Simulation summary

| Crystal | System | Theory | E_def,surf [eV] | Distortion energy of the adsorbate, E_dist,ads [eV] | Interaction energy between the distorted adsorbate and distorted surface [eV] | Nonlocal vdW term of the adsorption energy [eV] |
|---|---|---|---|---|---|---|
| ZrCp(NMe2)3 adsorbed on a free monolayer of MoS2 | adsorbed as the whole molecule, 0.72 per square nanometre | r²SCAN+rVV10 | 0.00 | 0.05 | -0.80 | -0.64 |